compound, symmetry, system, functional, result, expt.
CaZnF₄, I4₁/a, temperature: 300, Boltzmann equation in r²SCAN, Tr(κ_L)/3 at 300 K from DFT (r2SCAN) and the Boltzmann transport equation 2.00 W m⁻¹ K⁻¹, -
NaTaO₃, R3m, -, r²SCAN, theoretical density 6.80 g/cm³; E_hull (compound itself excluded from the hull) 23 meV atom⁻¹; cohesive energy 6.39 eV atom⁻¹, NaTaO3 (Pnma): density 7.127 g/cm³ (single crystal)
Li₄MgN₂, I4₁/amd, -, r²SCAN, theoretical density 1.73 g/cm³; E_hull (compound itself excluded from the hull) 79 meV atom⁻¹; cohesive energy 3.02 eV atom⁻¹, -
SrAu₂Ga₅, P4mm, -, r²SCAN+rVV10, magnetic moment 0.00 Bohr magnetons per atom, -